Simulation summary

Formula	Case	Method	Remark	Result
a free-standing (-101) film of 8 cation layers cut from monoclinic (P21/c) HfO2	in-plane lattice relaxed, with areas as cut, bare	r2SCAN+rVV10	not checked against measurements; the k-mesh can miss a band edge	average ionization potential of the two surfaces 7.16 eV; electron affinity averaged over both surfaces 2.51 eV; theoretical E_g (counting any surface states) 4.65 eV
free-standing Hf₀.₅Zr₀.₅O₂ slab (parent phase: monoclinic P21/c, orientation: (001), cation layers: 6)	Hf and Zr in alternate planes, bare	one-shot HSE06 on r2SCAN+rVV10 orbitals and geometries	this method missed its lab check; the k-mesh can miss a band edge	bulk-referenced ionization potential on the side with the higher vacuum level 8.46 eV; IP (bulk VBM, lower-vacuum-level side) 8.36 eV